Formula, Case, Method, Remark, ¹⁷O quadrupolar coupling constant C_Q [MHz]
amorphous In-Ga mixed oxide with a molar In-to-Ga ratio of 2:1, "O atom (bonded to 3 In and 1 Ga; 3.43 Å from the defect) at an O vacancy holding one H (charge -1; as H on metal; the missing O was bonded to 2 In and 2 Ga; nearest metals In at 1.6 Å, In at 2.0 Å, Ga at 2.2 Å, Ga at 3.0 Å and Ga at 3.3 Å)", HSE06 on r2SCAN geometries, "such values missed their lab check; a learned potential made the glass; it may ionize in a larger cell; metals trap two of the electrons, and in HSE06 such forms are almost never as stable as charge +1; includes a lasting rearrangement of the glass", -2.07